## amorphous Si$_{3}$N$_{4}$ film surface with NH$_{2}$ and NH site densities of 4.3 and 4.3 nm⁻², respectively, reaction N-H* + Si3H8 → N-SiH2(SiH3)* + SiH4, 1.16 nm² surface unit cell, gas-phase pressure of 10 Pa
transition-state theory on r²SCAN+rVV10 results
remark: this method missed its lab check on sticking probabilities; its edge-sharing tetrahedra may be unusually reactive; one patch of a glass that a learned potential made; other bonds change too; the saddle may be that of another motion; the slab has a lower form
log10(r$_{net}$ / s⁻¹) per site at 150 °C, competing reactions neglected: -8.5
log10(r$_{net}$ / s⁻¹) per site at 250 °C, competing reactions neglected: -7.0
log10(r$_{net}$ / s⁻¹) per site at 350 °C, competing reactions neglected: -5.9
log10(r$_{net}$ / s⁻¹) per site at 450 °C, competing reactions neglected: -5.1

## amorphous SiO2 with 4.1 OH per nm², reaction Mo(cht)(CO)3 → Mo(cht)(CO)2* + CO (Mo(cht)(CO)3 = tricarbonyl(cycloheptatriene)molybdenum) at a full inhibitor layer of trimethoxy(propyl)silane (bound by Si(nPr)(OMe)3 + H* → SiC5H13O2* + CH4O; 2.8 per nm²), 1.45 nm² cell, gas at 10 Pa
transition-state theory on HSE06-D3(BJ)//r²SCAN+rVV10 results
remark: not checked against measurements; a structure isn't fully relaxed; from a constrained structure, not a true saddle; one patch of a glass that a learned potential made; the final products' energy is unknown; the slab has a lower form; with estimated vibrations
log10(r$_{net}$ / s⁻¹) per site at 150 °C, competing reactions neglected: -53.8
log10(r$_{net}$ / s⁻¹) per site at 250 °C, competing reactions neglected: -43.7
log10(r$_{net}$ / s⁻¹) per site at 350 °C, competing reactions neglected: -36.9

## bare Ru(0001) slab, reaction [C2H3O2]* + HfCp(NMe2)3 → NMe2* + [C2H3O2]Hf(C5H5)(NMe2)2* (HfCp(NMe2)3 = (cyclopentadienyl)tris(dimethylamido)hafnium) at a full inhibitor layer of acetic acid (bound by AcOH → C2H3O2* + ½ H2; 7.6 per nm²), 1.57 nm² surface unit cell, gas-phase pressure of 10 Pa
transition-state theory on rev-vdW-DF2//r²SCAN+rVV10 results
remark: not checked against measurements; from a constrained structure, not a true saddle; the final products' energy is unknown; with estimated vibrations
log10(r$_{net}$ / s⁻¹) per site at 150 °C, competing reactions neglected: -70.9
log10(r$_{net}$ / s⁻¹) per site at 250 °C, competing reactions neglected: -58.7
log10(r$_{net}$ / s⁻¹) per site at 350 °C, competing reactions neglected: -50.3